First-principles data

Task: estimate the r²SCAN result for ScZr4N5 (space group I4/m, No. 87) (temperature: 1800, phases: crystal).
Answer: volume of the crystal at 1800 K, by ab initio dynamics 12.51 Å³ per atom

Task: estimate the r²SCAN result for α-Ta5Si3 (space group I4/mcm, No. 140) (temperature: 1800, phases: crystal).
Answer: volume of the crystal at 1800 K, by ab initio dynamics 16.43 Å³ per atom